Simulation summary

Q: What does HSE give for ScAlTa2O8 (Cmmm)?
A: The theoretical direct band gap is 4.006 eV.

Q: What does r²SCAN give for Fr2Na3I5 (C2/m)?
A: The a is 17.49 Å, the length of lattice vector b is 5.021 Å and the c-axis lattice parameter is 12.45 Å.